Computed values

reaction MoO2Cl2(g) + 1/2 chd(g) → Mo(s) + 1/3 C6H6(g) + CO2(g) + 2 HCl(g), chd: 1,3-cyclohexadiene by optB88-vdW//rev-vdW-DF2 (remark: this method missed its lab check, putting depositions too far uphill) → electronic reaction energy 1.55 eV, reaction free energy with each gas at 1 bar (200 °C) 0.31 eV, reaction free energy with each gas at 1 bar (300 °C) 0.09 eV, reaction free energy with each gas at 1 bar (400 °C) -0.14 eV
reaction Ru(C2H5)Cp(CO)2(g) + 2 CH3CH(CH3)OH(g) → Ru(s) + 2 CH3C(CH2)OH(g) + 7/2 C2H4(g) + 2 CO(g) by RPBE//rev-vdW-DF2 (remark: this method missed its lab check, putting depositions too far uphill) → electronic reaction energy 4.08 eV, reaction free energy with each gas at 1 bar (200 °C) 0.27 eV, reaction free energy with each gas at 1 bar (300 °C) -0.44 eV, reaction free energy with each gas at 1 bar (400 °C) -1.14 eV